First-principles data

| crystal | space group | case | theory | remark | result |
|---|---|---|---|---|---|
| reaction Al(CH3CH(CH2)CH3)(hfac)* → Al(hfac)* + CH3CH(CH2)CH3* on Al/Cu-terminated θ-CuAl2(101) | - | hfac: hexafluoroacetylacetonate | r²SCAN+rVV10//rev-vdW-DF2 | this method puts whole depositions too far uphill | reaction energy at infinite separation of the adsorbed species 0.40 eV |
| amorphous gallium zinc oxide with an atomic Ga:Zn ratio of 5:1 | - | O atom (bonded to 2 Ga and 1 Zn; 2.94 Å from the defect) at an O vacancy holding one H (charge +1; as H on metal; the missing O was bonded to 3 Ga; nearest metals Ga at 1.8 Å, Ga at 2.1 Å, Ga at 2.9 Å, Ga at 3.1 Å and Ga at 3.7 Å) | DFT (r2SCAN) | such values missed their lab check; a learned potential made the glass; includes a lasting rearrangement of the glass | ¹⁷O quadrupolar coupling constant C_Q 5.64 MHz; quadrupolar asymmetry 0.17 |
| gaseous AlCl(OSiMe3) | - | name: chloro(trimethylsiloxo)aluminium | binary-encounter-Bethe (BEB) theory on G0W0 levels//ωB97X-D3(BJ) | not checked against measurements | ⟨σ<sub>ion</sub> v⟩ for Maxwellian electrons at kT_e = 2 eV 5.1e-16 m³/s; ⟨σ<sub>ion</sub> v⟩ for Maxwellian electrons at kT_e = 3 eV 4.3e-15 m³/s; ⟨σ<sub>ion</sub> v⟩ for Maxwellian electrons at kT_e = 5 eV 2.8e-14 m³/s; ⟨σ<sub>ion</sub> v⟩ for Maxwellian electrons at kT_e = 10 eV 1.5e-13 m³/s |
| a regular Si-O bond near the interface of SiO2 on Si0.75Ge0.25(001) strained to Si | - | 0.8 Å into the amorphous SiO2 from interface 1, total charge 0, reaction: Si-O + HF → Si-F + H-O | HISS | one path at one site in one model; not checked against measurements | E<sub>TS</sub> − E<sub>IS</sub> 1.78 eV; reverse reaction barrier 0.40 eV; ΔE = E<sub>final</sub> − E<sub>initial</sub> 1.38 eV |
| the gas-phase protolysis WCl6 + CH3C(O)OH → W(CH3C(O)O)Cl5 + HCl | - | - | r²SCAN-D4//ωB97X-D3(BJ) | the same calculation in ωB97M-V missed its lab check on activation energies; part of the path wasn't followed, so the barrier may be higher | activation enthalpy at 298 K relative to the separated reactants on the singlet surface 75.6 kJ/mol |
| clean (111) surface of silicon in its 2×2 adatom reconstruction | - | reaction Si2Cl6(g) → Si2Cl5* + Cl* (dissociative adsorption; Si2Cl5 goes to the Si rest atom and Cl to the Si adatom) at an adatom and the nearest rest atom (bare Si and bare Si), 1.54 nm² simulation cell | HSE06-D3(BJ)//r²SCAN+rVV10 | not checked against measurements | adsorption energy before reaction (negative if bound) -0.72 eV; energy of the product relative to the separated reactants -2.91 eV |
| vacant O site near the interface of the ZrO<sub>2</sub>/SiO<sub>2</sub> stack on the (001) face of Si | - | 3.7 Å into the amorphous ZrO2 from interface 3, the second interface of SiO2 with ZrO2, at a site bonded to 3 Zr, Fermi level at the VBM of Si, against O2 molecules | HISS | one site in one model; not checked against measurements | E^f (q = +1) 5.73 eV; E^f (q = 0) 6.47 eV |
| gaseous Pt(acac)(OOH) | - | acac: acetylacetonate | ωB97X-D3(BJ) | - | total dipole moment 3.93 D |
| low-density non-crystalline InGaZnO<sub>4</sub> (mass density 4.75 g/cm³) | - | O atom (bonded to 2 In, 1 Ga and 1 Zn; 3.10 Å from the defect) at an O vacancy with one H 4.1 Å away (charge +1; as H on metal; the missing O was bonded to 2 Ga and 1 Zn; the metals nearest to the vacant site are Zn at 2.0 Å, Ga at 2.5 Å, Ga at 3.3 Å, In at 3.6 Å and In at 3.7 Å) | HSE06 on r²SCAN geometries | such values missed their lab check; a learned potential made the glass; includes a lasting rearrangement of the glass; the sign means little, as η is near 1 | ¹⁷O quadrupolar coupling constant C_Q 3.48 MHz |
| AlSb:Si (F-43m, N_Si = 2.7×10²⁰ cm⁻³, 1.56% of Sb sites) | - | periodically repeated neutral impurity, at the pure host's r2SCAN+rVV10 lattice constants, SOC not included | TASK on r²SCAN geometries | the same calculation in HSE06 missed its lab check | optical m* (undoped host, RBA, same hole density p) 0.394 m_0; unscreened Drude plasma frequency of the pure host with equivalent rigid-band hole doping 0.967 eV |
| reaction 3/2 [RhCl(CO)2]2(g) + 8 SiH2I2(g) → Rh3Si4(s) + 4 SiI4(g) + 6 CO(g) + 13/2 H2(g) + 3 HCl(g) | - | - | ωB97M(2) with measured sublimation enthalpies and rev-vdW-DF2's formation energy of the solid | the same calculation in ωB97M-V missed its lab check | ΔH_298K for the reaction -2.07 eV |
| substitutional As on the Ga site in freestanding GaS monolayer | - | - | r²SCAN+rVV10 | such values missed their lab check | double donor level (1+/2+) above E<sub>v</sub> -0.06 eV; double donor level (1+/2+) below E<sub>c</sub> 2.87 eV; (+2/+1) transition level referenced to vacuum -6.56 eV; donor level (0/1+) above E<sub>v</sub> 0.57 eV; donor level (0/1+) below E<sub>c</sub> 2.23 eV; (+1/0) transition level referenced to vacuum -5.92 eV |
| amorphous In-Ga oxide (In:Ga = 2:1) | - | H atom (neighbours Ga at 1.54 Å (which has 4 O); nearest O at 2.59 and 2.59 Å; H at 2.26 Å) at an O vacancy holding two H (charge 0; as two H on metals; the missing O was bonded to 1 In and 2 Ga; nearest metals Ga at 1.9 Å, Ga at 2.0 Å, In at 2.5 Å, In at 3.1 Å and In at 3.3 Å) | HSE06 on r²SCAN geometries | such values missed their lab check, which had only other elements; a learned potential made the glass | ²H quadrupole coupling C_Q (eQV_zz/h) 0.077 MHz; quadrupolar asymmetry 0.06 |
| rutile SnO2 | P42/mnm | interstitial Pt, in the lowest form on its migration path | DFT (PBEsol) | not checked against measurements | lowest eigenvalue of the elastic dipole tensor in charge state +2, with the Fermi level at the VBM (positive for lattice expansion) 7.5 eV; intermediate principal value of the force dipole tensor (elastic dipole, positive for dilation of the crystal) in the +2 charge state, E<sub>F</sub> at the valence band top 18.0 eV; largest principal value of the elastic dipole tensor in charge state +2 with the Fermi level at the VBM (positive for lattice expansion) 25.8 eV |
| SiOₓ (amorphous, x = 1.5, cell formula Si<sub>44</sub>O<sub>66</sub>) | - | one HF molecule, at the minimum-energy site of one simulation cell, centre 2.63 Å from the closest atom of the guest-free glass, closest contact H···O = 1.70 Å | r²SCAN+rVV10 | not checked against measurements; the glass is a bond-switching model | insertion energy (from the gas phase, negative when bound) -0.59 eV; ZPE correction to E<sub>sol</sub> 0.07 eV |
| AlN(10-10) with OH on every surface Al and H on every surface N, one per atom | - | reaction O-H* + SiH3(NiPr2) → O-SiH3* + HNiPr2 (first ligand exchange), 0.93 nm² simulation cell | ωB97M-V//r²SCAN+rVV10 | r2SCAN+rVV10 missed its lab check on barriers; the saddle may be that of another motion | E<sub>a</sub> (relative to the adsorbed state) 0.65 eV; relative energy of the transition state (zero = separated reactants) -0.05 eV; reverse barrier height with respect to the products in their adsorbed state 1.43 eV; overall energy barrier including desorption (largest rise from any state to a later one) 0.69 eV |
| amorphous 3:1:1 indium-gallium-zinc oxide | - | O atom (bonded to 3 In and 1 Ga; 3.63 Å from the defect) at interstitial H (charge -1; as a hydroxyl; nearest metals Ga at 2.5 Å, In at 2.6 Å, In at 2.6 Å, Ga at 2.6 Å and In at 3.1 Å) | HSE06 on r²SCAN geometries | such values missed their lab check; a learned potential made the glass; metals trap two of the electrons, and in HSE06 such forms are almost never as stable as charge +1 | ¹⁷O quadrupolar coupling constant C_Q 4.24 MHz |
| niobium monocarbide | Fm-3m, #225 | Cl<sub>i</sub> migration, Cl_C at rest (C ejected), p(Cl<sub>2</sub>) = 1 bar, infinite dilution, compound formation suppressed | r²SCAN+rVV10 + harmonic transition-state theory on rescaled r²SCAN geometries and vibrations | not checked against measurements; the defect's cell may have distorted, which slightly raises its energy; the small cell strains the interstitial, raising its energy; the small cell strains the saddle, raising its energy; a lower path may have been missed; reaching this path from the most stable site may cost more | log10 permeability in atoms/(m·s) at 100 °C -127.5; log10 permeability in atoms/(m·s) at 400 °C -62.9; log10 permeability in atoms/(m·s) at 800 °C -32.9 |
| CuAu-I ordered In<sub>0.5</sub>Ga<sub>0.5</sub>As | P-4m2, #115 | C–C defect pair (C<sub>As</sub>–C<sub>As</sub>), In and Ga in alternate (001) planes (the real alloy is mostly random), charge +2, C1 symmetry, atom: one of the defect's two C, with 1 C and 1 Ga as neighbours | DFT (r2SCAN) | - | single-atom spring constant k<sub>max</sub> along the stiffest direction with all other atoms clamped 79.8 eV/Å²; on-site force constant along the intermediate principal axis (all other atoms fixed) 3.00 eV/Å²; on-site force constant along the softest direction (all other atoms fixed) 1.87 eV/Å² |
| α-Al<sub>2</sub>O<sub>3</sub>(0001) (hydroxylated, bridging OH: 15.3 nm⁻²) | - | band of the antisymmetric Ru-C stretch of C bonded to O and Ru (mixed with the skeletal bend at Ru bonded to six C and O; rock of CH3 bonded to C; the lower in wavenumber of 2 such; one mode per cell) at the reacting site after the step Ru(dmbd)(CO)3 → Ru(dmbd)(CO)2* + CO (dmbd = 2,3-dimethylbutadiene), slab model with a cell area of 1.4 nm² | rev-vdW-DF2 | such values missed their lab check in r2SCAN+rVV10; the product may have lower forms | harm. freq. 450 cm^-1 |
| Ti-N bond-breaking reaction in wet etching of an oxidized titanium nitride surface (modeled as the cluster TiF<sub>3</sub>-NHTi(OH)<sub>3</sub>) by aqueous HF<sub>2</sub>⁻ | - | microsolvated by 3 extra waters, 1 mol/L etchant, metal binds the entering ligand first | LC-ωPBE-D3(BJ)/SMD//B3LYP-D4 | this method missed its lab check; includes the metal's uptake of water; the metal may hold too few waters; forms with a further bridge, which can be much lower, were left out | free energy of the pre-reaction complex with respect to the isolated reactants at 25 °C -83.1 kJ/mol; free energy of TS1 (Ti–F formation with H transfer) relative to the isolated reactants at 25 °C -44.0 kJ/mol; free energy at 25 °C of the intermediate with the bond unbroken and a new non-aqua ligand on the metal centre, relative to the isolated reactants -112.9 kJ/mol; Gibbs free energy of TS2 (Ti–N bond cleavage) relative to the separated reactants at 25 °C -55.4 kJ/mol; relative free energy of the product complex (PC) at 25 °C, with the sum of the isolated reactants set to zero -196.6 kJ/mol |
| single Re adatom on β-Si3N4(10-10) with 4.5 NH2 and 4.5 NH per nm² | - | unreacted on the surface | rev-vdW-DF2 | the same calculation in r2SCAN+rVV10 missed its lab check | energy required to remove the adatom from the surface to vacuum as a free atom 0.58 eV |
| reaction HN(CH<sub>3</sub>)<sub>2</sub>* → N(CH<sub>3</sub>)<sub>2</sub>* + H* on Al-terminated D023-ZrAl<sub>3</sub>(110) | - | - | rev-vdW-DF2 | - | N-H bond length in the transition state (breaking bond) 1.61 Å; transition-state imaginary-mode wavenumber with immobile slab atoms, sign dropped 783 cm^-1; net QTAIM charge on the adsorbate in the transition state -1.05 e; ZPE correction to the forward barrier -0.27 eV |
| bare RuAl(110) | - | ordered monolayer of the phosphonic acid C6H2F5O3P (R-PO(OH)2 → RPO3H* + ½ H2, R = pentafluorophenyl), 3.19 molecules per nm², 2 per cell | rev-vdW-DF2 | this kind of calculation missed its lab check; r2SCAN+rVV10's magnetism here may be an artefact; such changes were mostly too negative | WF shift vs. uncoated substrate -0.33 eV |
| hydroxyl-covered (0001) face of hexagonal La<sub>2</sub>O<sub>3</sub> with an areal density of 10.0 OH nm⁻² | - | reaction O-AlMe(OiPr)* + H2O → O-Al(OH)(OiPr)* + CH4 (co-reactant's ligand exchange; following O-H* + AlMe2(OiPr) → O-AlMe(OiPr)* + CH4; the grafted Al is bonded to one O and one OH of the surface), 1.20 nm² simulation cell | HSE06-D3(BJ)//r²SCAN+rVV10 | r2SCAN+rVV10 missed its lab check on barriers | E<sub>a</sub> (relative to the adsorbed state) 1.22 eV; relative energy of the transition state (zero = separated reactants) 0.46 eV; reverse barrier height with respect to the products in their adsorbed state 2.19 eV |
| monoclinic hafnia | - | Mg–vacancy defect pair (Mg<sub>Hf</sub>–V<sub>O</sub>), 3-fold Hf-coordinated O site, mean distance 2.08 Å, total magnetic moment 1 μB for q = +1 and 0 μB for q = 0 | hybrid DFT (HSE06) | one charge is never the lowest (negative U); such energies were too low in their lab check | E<sub>em</sub>^vert (e⁻ capture, initial q = +1) 3.45 eV |
| the aqueous oxidation of the Si-Si bond of Si(SiH3)(OH)2-SiH3 (a cluster model of silicon) by HO2⁻ | - | 1 further explicit water, etchant at 1 mol/L, multistep oxidation | ωB97M-V/SMD//B3LYP-D4 | this method missed its lab check; rough, as its top isn't a saddle; with so few waters the barrier may be far off | ΔE‡_elec(gas) contribution to ΔG‡ (25 °C) -0.8 kJ/mol; continuum solvation contribution to ΔG‡ at 25 °C 21.3 kJ/mol; ZPE part of the Gibbs barrier (25 °C) -2.1 kJ/mol; thermal enthalpy contribution to ΔG‡ at 25 °C -2.2 kJ/mol; −TΔS contribution to ΔG‡ at 25 °C 6.4 kJ/mol |
| amorphous 1:2:1 indium-gallium-zinc oxide | - | O atom (bonded to 1 In, 1 Ga and 1 Zn; 2.40 Å from the defect) at interstitial H (charge +1; as a hydroxyl; nearest metals In at 2.6 Å, Zn at 2.7 Å, In at 2.8 Å, Zn at 2.9 Å and In at 3.0 Å) | HSE06 on r²SCAN geometries | such values missed their lab check; a learned potential made the glass; the sign means little, as η is near 1 | ¹⁷O quadrupolar coupling constant C_Q -3.55 MHz |
| α-quartz SiO2(10-10) with 7.6 vicinal silanols per nm² | - | ordered monolayer of the silanetriol C6H8O3Si (O-H* + R-Si(OH)3 → O-Si(OH)2R* + H2O, R = phenyl), molecular coverage 3.82 nm⁻², 2 per periodic cell | rev-vdW-DF2 | this kind of calculation missed its lab check; the silanes aren't cross-linked | d<sub>SAM</sub> (top uncoated-surface atom to top adsorbate atom, excl. H) 5.6 Å |
| a single Sb adatom on Al(110) | - | - | transition-state theory on r²SCAN+rVV10 | this method missed its lab check on barriers | per-path rate constant for hopping in the lowest-barrier direction at 25 °C 0.43 s⁻¹; per-path rate constant for hopping in the lowest-barrier direction at 100 °C 130 s⁻¹; per-path rate constant for hopping in the lowest-barrier direction at 250 °C 90000 s⁻¹; per-path rate constant for hopping in the lowest-barrier direction at 400 °C 3.3e+06 s⁻¹ |
| tetragonal KNbO<sub>3</sub>(001) thin film (space group P4mm) with silver (001) top and bottom electrodes shorted together | - | 17 cation planes thick, ending in NbO2, fcc Ag strained to fit the film, started as one domain, polarity named as it started | r²SCAN+rVV10 | the same calculation in HSE06 missed its lab check; the film split into two opposed domains, so its polarization and field are only means; sensitive to the k-mesh; carriers spilled into the film in r2SCAN+rVV10, so barriers and fields reflect a pinned band edge, not the interface; rough, as the potential in the film isn't linear | Φ<sub>n</sub> (P pointing away from the interface) -0.47 eV; φ<sub>Bn</sub> at the interface where P points from the film into the electrode -0.42 eV; Schottky barrier for holes Φ<sub>Bp</sub> (P away from the contact) 2.42 eV; Φ<sub>p</sub> (P pointing toward the interface) 2.37 eV |
| amorphous 2:1:3 indium-gallium-zinc oxide | - | O atom (bonded to 1 In and 2 Ga; 3.97 Å from the defect) at interstitial H (charge -1; as a hydroxyl; nearest metals Zn at 2.3 Å, Zn at 2.3 Å, Zn at 2.5 Å, Zn at 2.6 Å and Zn at 2.8 Å) | DFT (r2SCAN) | such values missed their lab check; a learned potential made the glass; metals trap two of the electrons, and in HSE06 such forms are almost never as stable as charge +1; includes a lasting rearrangement of the glass | ¹⁷O quadrupolar coupling constant C_Q 4.33 MHz; quadrupolar asymmetry 0.22 |